With DD-RSH-CAM, we obtain for Al-site Ag in ScAl₇N₈ (Cm) (ordered compound, not a random alloy, Wyckoff site 2a, 4 × N at d_avg = 1.91 Å) a distance from the Ag atom to its nearest neighbour, N (charge +4) of 2.08 Å, a displacement of the Ag atom from the lattice site (charge +4) of 0.73 Å, a distance from the Ag atom to its nearest neighbour, N (charge +1) of 2.15 Å, a displacement of the Ag atom from the lattice site (charge +1) of 0.05 Å, a distance from the Ag atom to its nearest neighbour, N (charge 0) of 2.15 Å and a displacement of the Ag atom from the lattice site (charge 0) of 0.14 Å.